Computed values

When PbCdSeTe (space group No. 160) is calculated with DFT (PBEsol), the lowest optical phonon at the zone centre (negative if imaginary) is 60.58 cm⁻¹. When intermetallic Pd₃Al (space group No. 221) is calculated with EAM (force field), the lowest optical phonon at the zone centre (negative if imaginary) is 116.8 cm⁻¹. When titanium nitride (TiN) (+1% biaxial strain parallel to (001)) is calculated with DFT (PBEsol), the lowest optical phonon at the zone centre (negative if imaginary) is 503.5 cm⁻¹. When GaAlNP (space group No. 156) (+2% equibiaxial strain in (0001), other strain components zero) is calculated with DFT-LDA, the lowest optical phonon at the zone centre (negative if imaginary) is 118.7 cm⁻¹. When Sr2CdTeS6 (space group I4/m) is calculated with PET-OMat-S (machine-learned potential), the lowest optical phonon at the zone centre (negative if imaginary) is -150.4 cm⁻¹. We ran GFN1-xTB (tight binding) on Al₆P₅As (space group No. 21) and found that its lowest optical phonon at the zone centre (negative if imaginary) is 93.57 cm⁻¹. We ran PBE+D3(BJ) on CuBiBr₂I₂ (space group No. 10) and found that its lowest optical phonon at the zone centre (negative if imaginary) is -26.51 cm⁻¹. We ran SevenNet-l3i5 (machine-learned potential) on intermetallic PtAg₃ (space group No. 221) and found that its lowest optical phonon at the zone centre (negative if imaginary) is 113.0 cm⁻¹.